Calculated properties

Task: estimate the transition-state theory on rev-vdW-DF2//r2SCAN+rVV10 result for the reaction O-H* + Si2Cl6 → O-SiCl3* + SiHCl3 (first ligand exchange; SiCl3 = trichlorosilyl) on a-SiO$_{2}$ slab with a surface OH concentration of 4.1 per nm² (1.45 nm² supercell) (remark: r2SCAN+rVV10 missed its lab check on barriers; a lower path may exist; one patch of a glass that a learned potential made).
Answer: log10 of the rate constant of crossing the barrier in s⁻¹ (from the adsorbed state, 300 °C) -1.3 and log10 of the rate constant of crossing the barrier in s⁻¹ (from the adsorbed state, 400 °C) 0.6